Simulation summary

compound  space group  system  functional  result
Cu₃IrMg₂  #166  Mg(Ir)⁰ center, 24 atoms/cell  mBEEF  average DOS within approximately ±0.4 eV of the Fermi level 0.361 states/eV per atom
La₃O₁₂Ti₄  #38  V(La)⁰ center (site 3 of 3), 38 atoms/cell  r²SCAN  mean radial displacement of the defect's first coordination shell (positive outward) 0.193 Å; maximum displacement of a host atom from its unrelaxed position 0.302 Å